Crystal & Space group & Case & Functional & Remark & Result \\
\hline
fragmentation of CCHCHC* into surface-bound CHCHC and C on the silicon/titanium-terminated (131) plane of C54 TiSi$_2$ (unit cell with a < b < c) & - & - & r2SCAN+rVV10//rev-vdW-DF2 & not checked against measurements; the surface itself rearranges & energy of reaction with all species adsorbed separately 0.39 eV \\
the gas-phase dissociative ionization e⁻ + HfI3 → HfI2 + I⁺ + 2 e⁻ & - & - & CCSD(T)//ωB97X-D3(BJ) & not checked against measurements; includes a large, rough spin-orbit shift & 0 K thermochemical threshold energy 13.87 eV \\
SiMe3(OEt) adsorbed on hydroxylated anatase TiO2(001), with 4.7 terminal OH per nm² & - & coverage 0.78 per nm², intact & r2SCAN+rVV10 & not checked against measurements; the real surface's reconstruction is left out & E$_{slab}$+ads − E$_{slab}$ − E$_{ads}$,free -0.93 eV \\
tetragonal (P42/nmc) Hf0.5Zr0.5O2 with La on 6.25% of the cation sites and compensating vacancies on 1.56% of the O sites & - & clamped to the polar phase's (001) plane at -3% biaxial strain, in its own lowest orientation, one quasi-random Hf15Zr15La2O63 cell & r2SCAN+rVV10 & the tetragonal cell is distorted, and is tetragonal only on average & effective coordination number of O 3.3; mean bond length of oxygen atoms 2.129 Å \\
a free-standing (011) film of 3 cation layers cut from polar orthorhombic (Pca21) ZrO2 & - & polar axis c, bare, faces named by its polarization as cut & r2SCAN+rVV10 & not checked against measurements; the film left that phase as it relaxed, and what it became depends on the search & eff. coordination no., cation layer 1 from the positive-polarization side 4.7; eff. coordination no., cation layer 2 from the positive-polarization side 5.5; eff. coordination no., cation layer 3 from the positive-polarization side 4.9 \\
α-cristobalite SiO2(101) with 4.9 single silanols per nm² & - & O atom (in C9H17HfN2O3; bonded to H and O; donating an H bond to O) of the adsorbed product of the step O-Hf(C5H5)(NMe2)2* + O3 → O-Hf(C5H5)(NMe2)(NMeCH2-OOOH)* (earlier: HfCp(NMe2)3 binds at O-H and loses NMe2 as HNMe2), coverage 0.61 per nm² & r2SCAN ΔSCF on r2SCAN+rVV10 geometries & its lab check passed, but had no case like this; the product may have lower forms & ΔBE_initial(O 1s) vs. substrate peak 1.39 eV \\
cyclo[CH2CH2CH2CH2CH2CH2CH2CH] adsorbed on Rh(211) & - & - & RPBE//rev-vdW-DF2 & the same calculation in rev-vdW-DF2 missed its lab check & formation energy relative to CH$_4$(g) and H$_2$(g) 7.67 eV \\
Cu & Fm$\bar{3}$m & Ti-P complex formed by replacing two Cu atoms with one Ti and one P, supercell with 108 lattice sites & PBEsol on rescaled r2SCAN geometries & the same calculation in r2SCAN missed its lab check on indium's pairs in Cu and Ag & binding energy of the lowest-energy configuration found (positive = attractive) 0.270 eV \\